Calculated properties

Calculations on triclinic C<sub>12</sub>H<sub>11</sub>ClN<sub>4</sub>O (P-1) with r2SCAN+rVV10 yield a hole mass (at 19° from the normal to the ac plane) of 4.2 m_e and a hole mass (at 20° from a) of 15 m_e. With r2SCAN+rVV10, we obtain for Cs3Tb2YSe6 (C2/m) a hole mass (along a) of 0.56 m_e, a hole mass (along b) of 0.56 m_e and a hole mass (normal to the ab plane) of 3.9 m_e. With r2SCAN+rVV10, we obtain for tetragonal K<sub>5</sub>NaO<sub>2</sub>Se (P4/mmm) a hole mass (in the ab plane) of 3.1 m_e. With r²SCAN, we obtain for monoclinic Cu<sub>2</sub>HgSiSe<sub>3</sub>S (Cm) a hole mass (at 9° from the normal to the bc plane) of 0.43 m_e, a hole mass (along b) of 0.84 m_e and a hole mass (at 9° from c) of 1.9 m_e. With r2SCAN+rVV10, we obtain for monoclinic lithium metaarsenite (P2<sub>1</sub>/c) a hole mass (along b) of 1.1 m_e, a hole mass (at 16° from [101]) of 5.7 m_e and a hole mass (at 8° from [10−1]) of 17 m_e. With r²SCAN, we obtain for AgNbO3 (R-3) a hole mass (in the ab plane) of 4.0 m_e and a hole mass (along c) of 2.1 m_e. Calculations on orthorhombic K<sub>8</sub>P<sub>2</sub>S (Immm) with r2SCAN+rVV10 yield a hole mass (along a) of 3.6 m_e, a hole mass (along c) of 4.8 m_e and a hole mass (along b) of 5.6 m_e. Calculations on monoclinic KNi(N<sub>2</sub>HS<sub>2</sub>)(CN)<sub>2</sub> (P2<sub>1</sub>/c) with r2SCAN+rVV10 yield a hole mass (along c) of 1.7 m_e, a hole mass (normal to the bc plane) of 5.4 m_e and a hole mass (along b) of 7.7 m_e. With r²SCAN, we obtain for monoclinic LaNpO<sub>5</sub> (C2/c) a hole mass (along c) of 0.98 m_e, a hole mass (along b) of 1.2 m_e and a hole mass (normal to the bc plane) of 9.4 m_e. With r2SCAN+rVV10, we obtain for CeY2I6 (C2/m) a hole mass (along b) of 4.5 m_e and a hole mass (along c) of 38 m_e. With r²SCAN, we obtain for SrMgCr2O8 (P-3m1) a hole mass (in the ab plane) of 1.6 m_e. Calculations on monoclinic TlCo<sub>3</sub>O<sub>6</sub> (C2/m) with r2SCAN+U yield a hole mass (at 6° from the normal to the ab plane) of 2.3 m_e, a hole mass (at 6° from a) of 3.4 m_e and a hole mass (along b) of 4.2 m_e. With r2SCAN+rVV10, we obtain for monoclinic ordered Cs<sub>0.5</sub>K<sub>0.5</sub>TlI<sub>2</sub> (P2/m) a hole mass (at 9° from the normal to the bc plane) of 1.8 m_e, a hole mass (along b) of 1.8 m_e and a hole mass (at 9° from c) of 2.1 m_e. Calculations on triclinic C<sub>13</sub>H<sub>15</sub>BrNO<sub>5</sub>Re (P-1) with r2SCAN+rVV10 yield a hole mass (at 10° from the normal to the ac plane) of 14 m_e and a hole mass (at 7° from c) of 49 m_e. Calculations on C4H4O3N2 (P-1) with r2SCAN+rVV10 yield a hole mass (at 13° from b) of 3.1 m_e, a hole mass (at 27° from [10−1]) of 9.2 m_e and a hole mass (at 16° from [101]) of 12 m_e. With r²SCAN, we obtain for Nd2NCl3 (Pbcn) a hole mass (along c) of 2.4 m_e, a hole mass (along a) of 2.8 m_e and a hole mass (along b) of 3.6 m_e.